BaCoO2 (space group P4/nmm) by PBEsol (remark: not the ground state) => 589 nm reflectivity 11.27 %, real refractive index (589 nm) 1.874, extinction coefficient k at 589 nm 0.434, real refractive index (193 nm) 2.150, extinction coefficient k at 193 nm 0.990
ScB₃N₄ (space group Amm2), Imm2 order by SCAN => 589 nm reflectivity 19.26 %, real refractive index (589 nm) 2.560, extinction coefficient k at 589 nm 0.090, real refractive index (193 nm) 2.396
tantalum disulfide (space group R3̄m), at 4 GPa by rev-vdW-DF2 => 589 nm reflectivity 34.82 %, real refractive index (589 nm) 1.552, extinction coefficient k at 589 nm 1.735, real refractive index (193 nm) 2.581, extinction coefficient k at 193 nm 2.295
LaIr₃B (space group Pm3̄m) by mBEEF => 589 nm reflectivity 48.84 %, real refractive index (589 nm) 4.011, extinction coefficient k at 589 nm 2.499, real refractive index (193 nm) 1.596, extinction coefficient k at 193 nm 2.573
In₃Ga₃AsSb₅ (space group Pmm2) by r²SCAN => 589 nm reflectivity 74.45 %, extinction coefficient k at 589 nm 5.308, extinction coefficient k at 193 nm 2.240
TaAs2 (space group C2/m) by mBJ => 589 nm reflectivity 47.98 %, real refractive index (589 nm) 4.793, extinction coefficient k at 589 nm 1.815, real refractive index (193 nm) 1.734, extinction coefficient k at 193 nm 2.782
TaCo₃Al₂ (space group P4/mmm) by r²SCAN => 589 nm reflectivity 50.38 %, real refractive index (589 nm) 3.129, real refractive index (193 nm) 1.872, extinction coefficient k at 193 nm 2.535
Y₄LuP₅ (space group I4/m), +3% biaxial strain in the (001) plane, other dimensions held by PBEsol => 589 nm reflectivity 37.91 %, real refractive index (589 nm) 3.225, extinction coefficient k at 589 nm 1.711, real refractive index (193 nm) 1.614, extinction coefficient k at 193 nm 2.288
H₂Ca₂O₃ (space group P3̄m1), +1.6% uniaxial strain along [11-20] by HSE06+BSE => 589 nm reflectivity 8.764 %, real refractive index (589 nm) 1.841
Na₂HgF₆ (space group Fm3̄m) by PBEsol => 589 nm reflectivity 37.10 %, real refractive index (589 nm) 1.433, extinction coefficient k at 589 nm 1.787, real refractive index (193 nm) 1.476, extinction coefficient k at 193 nm 0.346
tetragonal WO3 (space group P4/ncc), +1.5% uniaxial strain along [001] by HSE06 (remark: doubtful) => 589 nm reflectivity 20.50 %
CuSe (space group R3m) by PBEsol => 589 nm reflectivity 80.34 %, real refractive index (589 nm) 0.287, extinction coefficient k at 589 nm 2.044, real refractive index (193 nm) 1.776, extinction coefficient k at 193 nm 1.581
BiAlH₆ (space group Fm3̄m) by r²SCAN => 589 nm reflectivity 40.39 %, extinction coefficient k at 589 nm 0.654, real refractive index (193 nm) 0.835
Ta4FeP (space group P4/mcc) by PBEsol => 589 nm reflectivity 55.78 %, real refractive index (193 nm) 2.030
ordered Ta₃Al₀.₅Ga₀.₅ (space group Amm2) by PBEsol => 589 nm reflectivity 56.76 %, real refractive index (589 nm) 3.619, real refractive index (193 nm) 1.620
ZrRuSi (space group P-62m), +2.4% shear strain between [1-100] and [0001] by r²SCAN => 589 nm reflectivity 53.98 %, real refractive index (589 nm) 4.277, extinction coefficient k at 589 nm 3.054, real refractive index (193 nm) 1.771, extinction coefficient k at 193 nm 1.801
MgBi2O6 (space group P42/mnm), +2% biaxial strain in the (001) plane by rMS-RPBEl => 589 nm reflectivity 20.96 %, real refractive index (589 nm) 2.553, extinction coefficient k at 589 nm 0.544, real refractive index (193 nm) 1.964, extinction coefficient k at 193 nm 0.607
Ag₃BiSe₄ (space group I4̄2m) by r²SCAN => 589 nm reflectivity 20.37 %, real refractive index (589 nm) 2.256, extinction coefficient k at 589 nm 0.855, real refractive index (193 nm) 2.213, extinction coefficient k at 193 nm 1.423
Ir₃TiAl₄ (space group P2/m), on the lattice of Ir3CuAl4 by PBEsol => 589 nm reflectivity 52.23 %, real refractive index (589 nm) 3.395, extinction coefficient k at 589 nm 3.019, real refractive index (193 nm) 1.901, extinction coefficient k at 193 nm 2.058
indium monotelluride (space group Fm3̄m), -1% uniaxial strain along [110] by r²SCAN => 589 nm reflectivity 43.41 %, real refractive index (589 nm) 4.307, extinction coefficient k at 589 nm 1.508, real refractive index (193 nm) 1.224, extinction coefficient k at 193 nm 1.422
Hf6Bi2P (space group P-62m), on the lattice of Ti6Bi2P by PBEsol => 589 nm reflectivity 58.00 %, real refractive index (589 nm) 3.889, extinction coefficient k at 589 nm 3.624, real refractive index (193 nm) 2.108, extinction coefficient k at 193 nm 2.233
CsCd₄Bi₃ (space group P4/mmm), on the lattice of RbCd4Bi3 by PBEsol => 589 nm reflectivity 54.09 %, real refractive index (589 nm) 3.787, extinction coefficient k at 589 nm 3.174, real refractive index (193 nm) 0.538, extinction coefficient k at 193 nm 1.658
Nb₈AlCr₃Mo₄ (space group Pm3̄m) by PBEsol => 589 nm reflectivity 60.79 %, real refractive index (589 nm) 4.138, extinction coefficient k at 589 nm 3.977, real refractive index (193 nm) 0.904, extinction coefficient k at 193 nm 2.890
dichromium boride (space group I4/mcm) by PBEsol => 589 nm reflectivity 60.12 %, real refractive index (589 nm) 3.696, real refractive index (193 nm) 1.272, extinction coefficient k at 193 nm 2.391